First-principles data

Au2Zn2Al [P2/c] was studied in HISS, where its density of states within about 0.4 eV of the Fermi level equals 0.238 states/eV per atom.
Within N12, Ca3Cu7MgZn [R3m] is found to have a density of states within about 0.4 eV of the Fermi level of 0.484 states/eV per atom and an energy of mixing from Ca3Cu7Zn2 and Ca3Cu7Mg2 in the R-3m structure of -1.561 meV/atom.
Within r²SCAN, a neutral vacant Ag site (next to 9 Ag and 3 Cu) in Ag4Cu3 [R-3m] (28-atom host supercell) is found to have a density of states within about 0.4 eV of the Fermi level of 0.274 states/eV per atom.
Within r²SCAN+SOC, Si2CGe [Pm] is found to have a density of states within about 0.4 eV of the Fermi level of 0.098 states/eV per atom.